DFT results

crystal, symmetry, method, remark, energy relative to the Pmm2 order [meV/atom]
yttrium scandium gallium nitride Y2ScGaN4, "Pmmm, no. 47", GGA-PBEsol, -, 66.58
Hg2Ge2SeS, "Fmm2, no. 42", HSE, doubtful: it includes the strain energy of another functional's geometry, -4.859